Calculated properties

optB88-vdW on rev-vdW-DF2 geometries gives an ordered monolayer of the thiol C6HF5S (R-SH → RS* + ½ H2, R = pentafluorophenyl) on bare W(110) substrate (remark: not checked against measurements; a small difference, which magnifies errors; at one density or more, a packing with broken molecules is lower, so the layer may not last) a reaction energy per additional molecule as coverage goes from 2.83 to 3.54 nm⁻² (negative if favourable) of -2.6 eV and a reaction energy per additional molecule as coverage goes from 3.54 to 4.04 nm⁻² (negative if favourable) of -2.5 eV.

r²SCAN+rVV10 on rev-vdW-DF2 geometries gives an ordered monolayer of the sulfonic acid C10H5F17O3S (R-SO3H → RSO3* + H*, R = 1H,1H,2H,2H-perfluorodecyl, H* on a surface anion) on clean rutile SnO2(110) (remark: not checked against measurements; sensitive to the slab's thickness; a small difference, which magnifies errors) a reaction energy per additional molecule as coverage goes from 1.86 to 2.33 nm⁻² (negative if favourable) of -4.3 eV and a reaction energy per additional molecule as coverage goes from 2.33 to 3.11 nm⁻² (negative if favourable) of -2.1 eV.

optB88-vdW on rev-vdW-DF2 geometries gives an ordered monolayer of the phosphonic acid C10H6F17O3P (R-PO(OH)2 → RPO3H* + H*, R = 1H,1H,2H,2H-perfluorodecyl, H* on a surface anion) on clean hexagonal La2O3(0001) (remark: not checked against measurements; a small difference, which magnifies errors; at one density or more, protons moved, so the layer isn't quite the equation's product; at one density or more, includes a rearrangement of the surface) a reaction energy per additional molecule as coverage goes from 2.49 to 2.99 nm⁻² (negative if favourable) of -5.1 eV and a reaction energy per additional molecule as coverage goes from 2.99 to 3.74 nm⁻² (negative if favourable) of -4.0 eV.

optB88-vdW on rev-vdW-DF2 geometries gives an ordered monolayer of the sulfonic acid C8H18O3S (R-SO3H → RSO3* + H*, R = octyl, H* on a surface anion) on bare (1-102) surface of α-Al2O3 (remark: not checked against measurements; a small difference, which magnifies errors) a reaction energy per additional molecule as coverage goes from 2.74 to 4.11 nm⁻² (negative if favourable) of -4.7 eV.

rev-vdW-DF2 gives an ordered monolayer of the alkyne C8H6 (R-C≡CH → RCC* + ½ H2, R = phenyl) on bare Ni(111) (remark: not checked against measurements; a small difference, which magnifies errors) a reaction energy per additional molecule as coverage goes from 3.21 to 3.85 nm⁻² (negative if favourable) of -2.2 eV and a reaction energy per additional molecule as coverage goes from 3.85 to 4.81 nm⁻² (negative if favourable) of -1.8 eV.

r²SCAN+rVV10 on rev-vdW-DF2 geometries predicts that an ordered monolayer of the thiol C8H18S (R-SH → RS* + H*, R = octyl, H* on a surface anion) on bare tetragonal SrTiO3(001), SrO-ended (remark: not checked against measurements; a small difference, which magnifies errors; at one density or more, protons moved, so the layer isn't quite the equation's product) has a reaction energy per additional molecule as coverage goes from 3.30 to 4.95 nm⁻² (negative if favourable) of -1.5 eV.

optB88-vdW on rev-vdW-DF2 geometries gives an ordered monolayer of the thiol C12H10S (R-SH → RS* + ½ H2, R = biphenyl-4-yl) on bare Al(111) substrate (remark: not checked against measurements; a thicker slab binds a little more weakly; a small difference, which magnifies errors) a reaction energy per additional molecule as coverage goes from 3.63 to 4.15 nm⁻² (negative if favourable) of -1.6 eV and a reaction energy per additional molecule as coverage goes from 4.15 to 4.84 nm⁻² (negative if favourable) of -1.3 eV.

r²SCAN+rVV10 on rev-vdW-DF2 geometries gives an ordered monolayer of C6H6O (R-OH → RO* + ½ H2, R = phenyl) on bare Rh(111) (remark: not checked against measurements; a small difference, which magnifies errors; at one density or more, a ring has leant over, and binds through its carbons) a reaction energy per additional molecule as coverage goes from 3.22 to 4.02 nm⁻² (negative if favourable) of -3.2 eV and a reaction energy per additional molecule as coverage goes from 4.02 to 4.60 nm⁻² (negative if favourable) of 4.1 eV.

r²SCAN+rVV10 on rev-vdW-DF2 geometries gives an ordered monolayer of the thiol C6H6S (R-SH → RS* + ½ H2, R = phenyl) on bare Ti(0001) substrate (remark: not checked against measurements; r2SCAN+rVV10's magnetism here may be an artefact; a small difference, which magnifies errors; at one density or more, a ring has leant over, and binds through its carbons; at one density or more, without spin, though the layer may be magnetic; at one density or more, a packing with broken molecules is lower, so the layer may not last) a reaction energy per additional molecule as coverage goes from 3.85 to 4.49 nm⁻² (negative if favourable) of -1.5 eV.

BEEF-vdW on rev-vdW-DF2 geometries predicts that an ordered monolayer of the thiol C10H5F17S (R-SH → RS* + ½ H2, R = 1H,1H,2H,2H-perfluorodecyl) on bare (110)-oriented NiAl surface (remark: not checked against measurements; a small difference, which magnifies errors) has a reaction energy per additional molecule as coverage goes from 2.47 to 2.89 nm⁻² (negative if favourable) of -1.1 eV and a reaction energy per additional molecule as coverage goes from 2.89 to 3.46 nm⁻² (negative if favourable) of -1.9 eV.

r²SCAN+rVV10 on rev-vdW-DF2 geometries gives an ordered monolayer of the thiol C6H6S (R-SH → RS* + ½ H2, R = phenyl) on bare Ir(111) substrate (remark: not checked against measurements; a thicker slab probably binds a little more strongly; a small difference, which magnifies errors) a reaction energy per additional molecule as coverage goes from 3.93 to 4.49 nm⁻² (negative if favourable) of -0.5 eV and a reaction energy per additional molecule as coverage goes from 4.49 to 5.24 nm⁻² (negative if favourable) of -1.1 eV.

r²SCAN+rVV10 on rev-vdW-DF2 geometries predicts that an ordered monolayer of the sulfonic acid C12H26O3S (R-SO3H → RSO3* + H*, R = dodecyl, H* on a surface anion) on bare (10-10)-oriented GaN surface (remark: not checked against measurements; a small difference, which magnifies errors) has a reaction energy per additional molecule as coverage goes from 2.43 to 3.04 nm⁻² (negative if favourable) of -5.2 eV and a reaction energy per additional molecule as coverage goes from 3.04 to 4.06 nm⁻² (negative if favourable) of -3.8 eV.

optB88-vdW on rev-vdW-DF2 geometries gives an ordered monolayer of the alcohol C12H26O (R-OH → RO* + ½ H2, R = dodecyl) on bare (100)-oriented TiN surface (remark: not checked against measurements; a small difference, which magnifies errors) a reaction energy per additional molecule as coverage goes from 3.20 to 3.74 nm⁻² (negative if favourable) of -2.8 eV and a reaction energy per additional molecule as coverage goes from 3.74 to 4.48 nm⁻² (negative if favourable) of -2.8 eV.

r²SCAN+rVV10 on rev-vdW-DF2 geometries gives an ordered monolayer of the carboxylic acid C12H24O3 (R-COOH → RCOO* + ½ H2, R = 11-hydroxyundecyl) on bare Mo(110) substrate (remark: not checked against measurements; a small difference, which magnifies errors; at one density or more, a carboxylate has bent over, and binds through its carbon too) a reaction energy per additional molecule as coverage goes from 4.09 to 4.77 nm⁻² (negative if favourable) of -3.6 eV.

BEEF-vdW on rev-vdW-DF2 geometries gives an ordered monolayer of the phosphonic acid C6H7O3P (R-PO(OH)2 → RPO3* + H2, R = phenyl) on bare Au(111) substrate (remark: not checked against measurements; without the herringbone reconstruction; a small difference, which magnifies errors) a reaction energy per additional molecule as coverage goes from 3.43 to 3.92 nm⁻² (negative if favourable) of 2.0 eV and a reaction energy per additional molecule as coverage goes from 3.92 to 4.58 nm⁻² (negative if favourable) of 1.8 eV.

BEEF-vdW on rev-vdW-DF2 geometries gives an ordered monolayer of the thiol C7H8S (R-SH → RS* + ½ H2, R = benzyl) on bare Cu(100) (remark: not checked against measurements; without the metal adatoms that real thiolates bind; a small difference, which magnifies errors) a reaction energy per additional molecule as coverage goes from 3.94 to 4.51 nm⁻² (negative if favourable) of -0.8 eV and a reaction energy per additional molecule as coverage goes from 4.51 to 5.26 nm⁻² (negative if favourable) of 0.1 eV.

optB88-vdW on rev-vdW-DF2 geometries predicts that an ordered monolayer of the alcohol C12H26O (R-OH → RO* + H*, R = dodecyl, H* on a surface anion) on bare β-Ga2O3(010) (remark: not checked against measurements; the uncoated surface has a lower, rebuilt form; a small difference, which magnifies errors) has a reaction energy per additional molecule as coverage goes from 2.91 to 4.37 nm⁻² (negative if favourable) of -2.8 eV.

r²SCAN+rVV10 on rev-vdW-DF2 geometries gives an ordered monolayer of the silanetriol C2H8O3Si (O-H* + R-Si(OH)3 → O-Si(OH)2R* + H2O, R = ethyl) on 4H-polytype SiC(0001) with every topmost Si atom bearing one OH (remark: not checked against measurements; on the hexagonally stacked one of this polytype's two terraces; the silanes aren't cross-linked; a small difference, which magnifies errors) a reaction energy per additional molecule as coverage goes from 3.49 to 4.07 nm⁻² (negative if favourable) of 0.3 eV and a reaction energy per additional molecule as coverage goes from 4.07 to 4.88 nm⁻² (negative if favourable) of 2.3 eV.

optB88-vdW on rev-vdW-DF2 geometries gives an ordered monolayer of the phosphonic acid C12H24F3O3P (R-PO(OH)2 → RPO3H* + H*, R = 12,12,12-trifluorododecyl, H* on a surface anion) on bare (10-10)-oriented AlN surface (remark: not checked against measurements; a small difference, which magnifies errors; at one density or more, protons moved, so the layer isn't quite the equation's product) a reaction energy per additional molecule as coverage goes from 2.59 to 3.24 nm⁻² (negative if favourable) of -8.9 eV.

BEEF-vdW on rev-vdW-DF2 geometries predicts that an ordered monolayer of the sulfonic acid C8H18O3S (R-SO3H → RSO3* + H*, R = octyl, H* on a surface anion) on bare (100)-oriented MgO surface (remark: not checked against measurements; a small difference, which magnifies errors) has a reaction energy per additional molecule as coverage goes from 3.25 to 3.79 nm⁻² (negative if favourable) of 1.3 eV and a reaction energy per additional molecule as coverage goes from 3.79 to 4.55 nm⁻² (negative if favourable) of -3.3 eV.

rev-vdW-DF2 gives an ordered monolayer of the carboxylic acid C12H22O2 (R-COOH → RCOO* + ½ H2, R = undec-10-enyl) on bare Ag(111) substrate (remark: not checked against measurements; a small difference, which magnifies errors) a reaction energy per additional molecule as coverage goes from 3.97 to 4.63 nm⁻² (negative if favourable) of -0.8 eV and a reaction energy per additional molecule as coverage goes from 4.63 to 5.56 nm⁻² (negative if favourable) of -1.5 eV.

optB88-vdW on rev-vdW-DF2 geometries gives an ordered monolayer of the phosphonic acid C8H19O3P (R-PO(OH)2 → RPO3H* + H*, R = octyl, H* on a surface anion) on bare rutile GeO2(110) (remark: not checked against measurements; sensitive to the slab's thickness; a small difference, which magnifies errors; at one density or more, not every molecule is bonded to the surface; at one density or more, a proton has passed between the heads, so the equation gives their average form) a reaction energy per additional molecule as coverage goes from 3.74 to 4.20 nm⁻² (negative if favourable) of -2.3 eV.

BEEF-vdW on rev-vdW-DF2 geometries gives an ordered monolayer of the phosphonic acid C6H2F5O3P (R-PO(OH)2 → RPO3H* + ½ H2, R = pentafluorophenyl) on bare Ru(0001) (remark: not checked against measurements; a small difference, which magnifies errors) a reaction energy per additional molecule as coverage goes from 2.65 to 3.17 nm⁻² (negative if favourable) of -2.5 eV and a reaction energy per additional molecule as coverage goes from 3.17 to 3.97 nm⁻² (negative if favourable) of -2.5 eV.

rev-vdW-DF2 gives an ordered monolayer of the alcohol C4H10O (R-OH → RO* + ½ H2, R = butyl) on bare Pt(111) (remark: not checked against measurements; a small difference, which magnifies errors) a reaction energy per additional molecule as coverage goes from 3.75 to 4.28 nm⁻² (negative if favourable) of 0.6 eV and a reaction energy per additional molecule as coverage goes from 4.28 to 5.00 nm⁻² (negative if favourable) of -0.1 eV.